Computed values

When a (100)-oriented surface of TiSiO$_4$ (titanium orthosilicate) in Cmmm (12.5 Å thick film) is calculated with PBEsol, the surface formation energy is 0.79 J m-2.
We ran r²SCAN+D3(BJ)-ATM+SOC on 1T-titanium ditelluride in P$\bar{3}$m1 and found that its density of states N(E) averaged over approximately E$_F$ ± 0.2 eV is 0.417 states/eV per atom and its Fermi velocity averaged over the Fermi surface is 4.509 10⁵ m/s.
When InGaB6Sb8 in Amm2 is calculated with PET-OMat-S (machine-learned potential), the bulk modulus is 75 GPa.
When the (100) surface of CdHgS2 in Pmn21 (4.2 Å film) is calculated with RPBE, the ionization potential (IP) is 5.77 eV.